RPBE run on (100) ordered Ga0.2Al0.8As surface in Imm2, #44, thickness t = 4.1 Å finished: ionization energy = 5.38 eV
vdW-DF-cx run on (001) CHfN2Zr2 surface in Immm, #71, thickness t = 4.9 Å finished: average DOS within approximately ±0.2 eV of the Fermi level = 0.343 states/eV per atom
revPBE run on CuSn4 in Ccce finished: average DOS within approximately ±0.2 eV of the Fermi level = 0.425 states/eV per atom
DFT-r2SCAN run on (11-20) ordered Mg0.5Zn0.5S0.5Se0.5 surface in P3m1, #156, thickness t = 4.0 Å finished: E_surf = 0.43 J/m2
DFT (LDA) run on SnO in Pmn21, neutral H interstitial, under +2.4% of biaxial strain in the (010) plane, 32-atom cell (remark: doubtful) finished: total spin moment ms of the cell = 0.471 μ_B, highest spin moment of any atom = 0.154 μ_B
DFT-PBEsol run on calcium aluminum silicide CaAl2Si2, slab model of the (11-20) surface, thickness ~8 Å, Li replacing the outermost Ca atoms finished: electron work function = 4.85 eV
DFT-r2SCAN run on (110) bcc W surface, thickness t = 11.2 Å (remark: doubtful: it includes the strain energy of another functional's geometry) finished: E_surf = 3.52 J/m2; vs lab value: W (Im-3m): mean surface energy = 2.8 J/m² (crystal-vapor)
DFT-r2SCAN run on Sr4Te3S in Pm-3m finished: me* = 0.37 m_e